Calculations on rhombohedral Zr3N (R-3c, no. 167) with PBEsol yield an energy of formation of -1.0 eV/atom.

With HSE06, we obtain for cubic NbCu2 (Fd-3m, no. 227) (remark: doubtful: it includes the strain energy of another functional's geometry) an energy of formation of 0.2 eV/atom.

With r²SCAN, we obtain for Sc4FeCo (I422) an energy of formation of 0.0 eV/atom.

With TPSS, we obtain for tetragonal TaNbAu8Ag2 (P4/mmm, no. 123) (periodic 1/1 multilayer) (remark: doubtful: it includes the strain energy of another functional's geometry) an energy of formation of -0.1 eV/atom.

Calculations on K2AlInSb2 (Cm) (1 + 1 superlattice) with SG4 (remark: doubtful: it includes the strain energy of another functional's geometry) yield an energy of formation of -0.3 eV/atom.

When Bi2O3 (P21/c) is measured, the formation enthalpy is -573.9 kJ/mol. Calculations on trigonal bismuth oxide (P-3m1, no. 164) with RPA@r²SCAN yield an energy of formation of -1.2 eV/atom.

Calculations on monoclinic LaZrCo2SiGe (P2/m, no. 10) (periodic 1/1 multilayer) with MACE-MPA-0 (machine-learned potential) yield an energy of formation of -0.7 eV/atom.

With LDA, we obtain for orthorhombic BaSrAu3Al4As (Pmm2, no. 25) (periodic 1/1 multilayer) (remark: doubtful: it includes the strain energy of another functional's geometry) an energy of formation of -0.7 eV/atom.